According to DFT (PBE), Li2FeP2S6 in P312 (+1.5% biaxial strain in the (0001) plane, other dimensions held) has a magnetic moment of 0.36 μB/atom.
At the DFT-LDA level, WSTe in R3m (at 4 GPa) shows an electron effective mass of 0.37 m_e.
According to DFT-LDA, Ti2Ni2GeSi in Pmn21 (remark: doubtful: it includes the strain energy of another functional's geometry) has a formation energy of -0.82 eV/atom.
According to DFT (PBEsol), a 2D slab of Hf3TaS6Se2 has a work function of 5.27 eV.